When Pd4S [P-421c] (+1.2% uniaxial strain along [100]) is calculated with DFT (PBEsol), the volume is 14.5 Å^3/atom.
We ran optB86b-vdW on Ge2BiAsSe5 [Cm] (remark: doubtful: it includes the strain energy of another functional's geometry) and found that its formation energy per atom is -0.19 eV/atom.
We ran r2SCAN+D3(BJ)-ATM on NbZr2 [P6/mmm, no. 191] and found that its density of electronic states g(E) within roughly 0.2 eV on either side of the Fermi level is 1.194 states/eV per atom and its mean carrier speed at the Fermi energy is 3.401 10⁵ m/s.
When Ba4As2HBr [R-3m, no. 166] (under biaxial strain of +3% in the (0001) plane) is calculated with r2SCAN+D4 (remark: without LO-TO splitting), the highest Γ-point phonon frequency is 648 cm-1.
We ran HSE06 hybrid DFT on Ag2HgSnS2Se2 [Fmm2, no. 42] and found that its computed lowest direct band-gap energy E_dir is 0.658 eV and its hole effective mass m_h* harmonically averaged over directions is 0.243 mₑ.
We ran r2SCAN meta-GGA on Mg5Cu3 [Cmmm, no. 65] and found that its ρ is 3.882 g/cm3, its average distance from each atom to its closest neighbor is 2.742 Å and its mean first-shell distance at the Cu site is 2.819 Å.
When Y2IrRh [Fm-3m, no. 225] is calculated with rMS-RPBEl, the formation energy per atom is -0.77 eV/atom.
We ran HSE06 hybrid DFT on Cd5Hg2S6Se [Imm2, no. 44] and found that its computed bandgap is 1.18 eV.
When ordered Mg0.75Zn0.25O [P4/nmm, no. 129] (-2.25% (001) biaxial strain, out-of-plane dimension fixed) is calculated with HSE06+BSE, the refractive index at 589 nm including excitonic effects is 1.883.
When ZrTeHI [R3m, no. 160] is calculated with DFT-LDA (remark: without LO-TO splitting), the highest Γ-point phonon frequency is 994 cm-1.
We ran DFT (PBEsol) on MgIn2SnS4 [I-42m, no. 121] and found that its formation energy per atom is -0.57 eV/atom.
We ran PET-OMat-S (machine-learned potential) on ordered Rb0.5K0.5CaSb [P4mm, no. 99] and found that its volume is 40.7 Å^3/atom.
When Sc3C [R-3m, no. 166] is calculated with DFT (PBEsol), the formation energy per atom is -0.30 eV/atom.
We ran DFT (PBEsol) on Mg2ScWS6 [R3, no. 146] and found that its bulk modulus K is 86 GPa.
When TaGa2Al3 [P-4m2, no. 115] is calculated with optB88-vdW, the density of electronic states g(E) within roughly 0.4 eV on either side of the Fermi level is 0.416 states/eV per atom.
We ran DFT (PBEsol) on V3Mo [P4/mmm, no. 123] (remark: without LO-TO splitting) and found that its highest Γ-point phonon frequency is 296 cm-1.